[r2SCAN] Al2 Li4 Nb4 O25 Ti5 (P1, No. 1), spin-unpolarized: computed band gap = 2.78 eV
[DD-r2SCANH with spin-orbit coupling] Cl4 Mg1 Na1 Rb1 (Pnma, No. 62): computed band gap = 9.04 eV